SiH4 adsorption complex on clean W(110), non-dissociative adsorption, θ = 0.88 nm⁻² / r2SCAN+rVV10 (remark: partly dissociated, with a bond stretched by over 18%; at best metastable, as a reacted form is lower in r2SCAN+rVV10) / length of the shortest adsorbate-to-surface Si-W bond: 2.51 Å / length of the shortest adsorbate-to-surface H-W bond: 1.81 Å / largest Δd(Si-H) on adsorption: 0.270 Å